Calculated properties

Calculations on Bi_Mg in chalcopyrite MgGeP2 (site fraction 1/10) with r²SCAN yield a substitution energy of 3.42 eV. With PET-MAD-S 1.6 (machine-learned potential), we obtain for Ti_Ta in TaNb5As2P4 in P1 (site fraction 1/4) a substitution energy of -0.61 eV.